DFT results

* PbFCl-type PrOCl (P4/nmm), at 600 K: r2SCAN frequency at 50% cumulative lattice thermal conductivity 85 cm-1, frequency at 90% cumulative lattice thermal conductivity 408 cm-1
* BaYAgTe2Se (Cmcm): HSE06 high-frequency dielectric constant 7.28, index of refraction 2.70, optical anisotropy Δn 0.092, sub-bandgap reflectance 0.211, electronic part of the polarisability (αel) 29.1 Å³ per formula unit
* K2HgCl4·H2O (Pbam): r2SCAN root-mean-square displacement of K along one axis at 298 K 0.169 Å, root-mean-square displacement of Hg along one axis at 298 K 0.189 Å, root-mean-square displacement of O along one axis at 298 K 0.194 Å, root-mean-square displacement of H along one axis at 298 K 0.217 Å, root-mean-square displacement of Cl along one axis at 298 K 0.166 Å
* Na2MgSiO4 (Pc): r2SCAN constant-volume specific heat capacity at 298 K 0.886 kJ/(kg K)